Computed values

| Compound | Symmetry | Functional | Bulk modulus [GPa] |
|---|---|---|---|
| AuRhSe2 | R-3m, #166 | r²SCAN | 95 |
| ZnCo4Se8 | F-43m | r²SCAN | 70 |
| Sr3ZnAl | Cmcm, #63 | r2SCAN+rVV10 | 23 |
| Hf4PtZn3 | Pmm2, #25 | r²SCAN | 136 |
| WO3 | P2_1/c, #14 | r²SCAN | 47 |
| Ti2N | R-3m | r²SCAN | 178 |
| CaRhGa4 | Pmma, #51 | r²SCAN | 84 |
| V2B | I4/mcm | r²SCAN | 255 |